Simulation summary

crystal & system & theory & remark & Ti 2p3/2 core-level shift with respect to the substrate line [eV] \\
\hline
TiO$_2$(001) (anatase, hydroxylated, terminal OH at 4.7 nm⁻²) & Ti atom (in C2H7O3Ti; bonded to 3 O, and to 2 O of the surface) of the adsorbed product of the step O-Ti(OMe)3* + H2O → O-Ti(OH)(OMe)2* + MeOH (earlier: Ti(OMe)4 monomer binds at O-H and loses OMe as MeOH), adsorption density 0.78 nm⁻² & HSE06 ΔSCF on r²SCAN+rVV10 geometries & its lab check passed, but had no case like this; the real surface's full reconstruction is left out; the product may have lower forms; less sure for a transition metal in a compound & -0.54 \\
bare TiN(111), ending in Ti & surface Ti atom (bonded to 3 N, and to 3 O of the adsorbate; 0.1 Å above the adsorbate-free surface's top heavy atom) beside reacted RuO4 (split into Ru (on Ti) and 4 × O (on Ti)), coverage 1.08 per nm² & RPBE ΔSCF on r²SCAN+rVV10 geometries & its lab check passed, but had no case like this; other products may be lower & 0.54 \\